compound, space group, case, functional, ionization energy [eV]
SnGe2Se2Te, "Cmc2_1, no. 36", "(110) facet, t_film = 11.4 Å", LDA, 4.76
HfZr2S6, "P-3m1, no. 164", "(11-20) facet, t_film = 4.7 Å", HSE, 5.66
CsSnFBr2, "P2_1/m, no. 11", "(010) facet, t_film = 10.9 Å", GGA-PBEsol, 5.08
CuGaOS, "P2_1/c, no. 14", "(001) facet, t_film = 14.7 Å", r²SCAN, 5.03